Simulation summary

* (001)-oriented YNiGa2 surface (Cmcm, #63), d_slab = 6.6 Å: DFT-PBEsol work function 4.04 eV